[HSE06 ΔSCF on r²SCAN+rVV10 geometries] pristine (101) facet of anatase TiO₂, surface Ti atom (bonded to 4 O, and to N of the adsorbate; 0.9 Å below the adsorbate-free surface's top heavy atom) beside the adsorbed product of the step Hf(NMe2)3* → Hf(NMe2)2* + NMe2* (earlier: Hf(NMe2)4 dissociates at its bond to NMe2), areal coverage of 0.86 per square nanometer (remark: its lab check passed, but had no case like this; the product may have lower forms; less sure, as electrons probably drifted into a level that the hole pulls down; less sure for a transition metal in a compound): ΔBE(Ti 2p3/2) vs. the substrate peak = -0.93 eV